First-principles data

- amorphous SiO2 with 4.1 OH/nm², reaction OH* + tBuCOOH → O2CtBu* + H2O (tBuCOOH = pivalic acid), 1.45 nm² cell, gas at 10 Pa: transition-state theory on r2SCAN+rVV10 (remark: this method missed its lab check on sticking probabilities; one patch of a glass that a learned potential made; the saddle covers only part of the step; the slab has a lower form) base-10 logarithm of the per-site net rate in s⁻¹ at 150 °C, assuming no competing reactions -1.9, base-10 logarithm of the per-site net rate in s⁻¹ at 250 °C, assuming no competing reactions -1.5, base-10 logarithm of the per-site net rate in s⁻¹ at 350 °C, assuming no competing reactions -1.6, base-10 logarithm of the per-site net rate in s⁻¹ at 450 °C, assuming no competing reactions -1.6
- bare Ru(0001), reaction Ru(dmpd)2 → C14H21Ru* + H* (by C-H scission; Ru(dmpd)2 = bis(2,4-dimethylpentadienyl)ruthenium) at a full inhibitor layer of butanethiol (bound by BuSH → C4H9S* + ½ H2; 5.7 per nm²), less one molecule per cell,, 1.57 nm² cell, gas at 10 Pa: transition-state theory on r2SCAN+rVV10 (remark: not checked against measurements; a product has no bond to the surface, and might desorb; an unconfirmed saddle; with estimated vibrations) base-10 logarithm of the per-site net rate in s⁻¹ at 150 °C, assuming no competing reactions -30.0, base-10 logarithm of the per-site net rate in s⁻¹ at 250 °C, assuming no competing reactions -24.8, base-10 logarithm of the per-site net rate in s⁻¹ at 350 °C, assuming no competing reactions -21.2